Calculated properties

r²SCAN+D3(BJ)-ATM predicts that ZnBaBO₃F (P6̄) (biaxial ε∥ = +3%, (112̄0) plane) has a lowest optical-branch frequency at the BZ center (negative for an imaginary mode) of 104.8 1/cm, a one-third of the trace of the high-frequency dielectric tensor of 2.873 and a long-wavelength refractive index n∞ averaged over polarisation directions of 1.695.

PBE0 gives AgNa₂Cl₃ (Immm) (biaxial ε∥ = -1%, (001) plane) a lowest optical-branch frequency at the BZ center (negative for an imaginary mode) of 57.37 1/cm.